Computed values

Formula	System	Theory	Remark	Energy of formation from the perovskites, 0.75 SrTiO₃ + 0.25 SrZrO₃ [meV per formula unit]
(001) SrTiO₃/SrZrO₃ perovskite SL	alternating layers 3 and 1 cation planes thick, mechanically free	DFT (PBEsol)	not checked against measurements	46.9